First-principles data

crystal, theory, remark, share of Ga atoms with coordination number 4 [%], share of Ga atoms with coordination number 5 [%], share of Ga atoms with coordination number 6 [%]
amorphous indium gallium zinc oxide with In:Ga:Zn = 1:1:2, r2SCAN meta-GGA, a learned potential made the glass, 86, 12, 1